compound  theory  result
tetragonal Ba$_{3}$SiO$_{5}$(112)/tetragonal CuGaS$_{2}$(110) interface  r2SCAN+rVV10  W$_{sep}$ 0.684 J/m2; minimum distance across the interface d$_{min}$ 1.81 Å; interface dipole -1.78 eV
hexagonal Si$_{3}$N$_{4}$(10$\bar{1}$0)/cubic Rb$_{2}$Te(111) stack  r2SCAN+rVV10 with HSE06 band edges  VBO (Si$_{3}$N$_{4}$ − Rb$_{2}$Te) -1.93 eV; CBO (Si$_{3}$N$_{4}$ − Rb$_{2}$Te) 1.34 eV
tetragonal Ga$_{2}$Te$_{5}$(100)/tetragonal MgF$_{2}$(100) stack  r2SCAN+rVV10 with HSE06 band edges  VBO (Ga$_{2}$Te$_{5}$ − MgF$_{2}$) 5.51 eV; CBO (Ga$_{2}$Te$_{5}$ − MgF$_{2}$) -2.63 eV
tetragonal BiOBr(001)/tetragonal CuInSe$_{2}$(110) interface  r2SCAN+rVV10  W$_{sep}$ 0.252 J/m2; minimum distance across the interface d$_{min}$ 3.23 Å; interface dipole -0.0707 eV